RuC₃O₃Br₂ (space group C2/m) / r2SCAN+rVV10 / electron effective mass 5.10 m_e
Bi₄O₅Br₂ (space group P2₁) / r2SCAN / electron effective mass 0.55 m_e
Rb₂PtI₂Br₄ (space group I4/mmm) / r2SCAN+rVV10 / nearest neighbours (Pt–Br) 2.49 Å / nearest neighbours (Pt–I) 2.67 Å / nearest neighbours (Rb–Br) 3.76 Å
Fe₂As₃Te (space group Pm) / r2SCAN / states at the Fermi level 0.23 per eV per atom
AgCr₅S₈ (space group P2₁/m) / r2SCAN / bulk over shear modulus 2.56 / longitudinal sound speed 4.93 km/s / transverse sound speed 2.50 km/s / mean sound speed 2.80 km/s / Debye temperature 317 K / minimum lattice thermal conductivity 0.80 W/(m K)
CoNi₄Pt₃ (space group C2/m) / r2SCAN / mean Bader basin volume (Co) 10.5 Å³ / mean Bader basin volume (Ni) 10.8 Å³ / mean Bader basin volume (Pt) 16.1 Å³
BaSrNi2As4 (space group Amm2) / r2SCAN / shear modulus 27.7 GPa / Young's modulus 74.1 GPa / Poisson ratio 0.34 / density 6.40 g/cm³ / hydrostatic bulk modulus 75.3 GPa / universal anisotropy index 2.6
YAgW₂O₈ (space group P1̄) / r2SCAN / electron effective mass 1.90 m_e
PaS₂Br₂ (space group C2/m) / r2SCAN+rVV10 shifted to the HSE06 gap / refractive index at long wavelengths 2.20 / electronic permittivity 4.85 / refractive index at 589 nm 2.80 / birefringence at long wavelengths 0.373 / birefringence at 589 nm 1.600 / onset of direct absorption at 1 per μm 1.90 eV
K₂FeTeO₆ (space group R3̄m) / r2SCAN+U / volume 13 Å³/atom
Mg₂PdAu₅ (space group Pbam) / r2SCAN / colour CIELAB (L*) 81 / colour CIELAB (a*) 7 / colour CIELAB (b*) 5 / colour CIELAB (C*) 8
Tl₃Mn₂NpSe₆ (space group C2/m) / r2SCAN+rVV10 / magnetisation 0.45 T / spin polarisation at Fermi level 97 %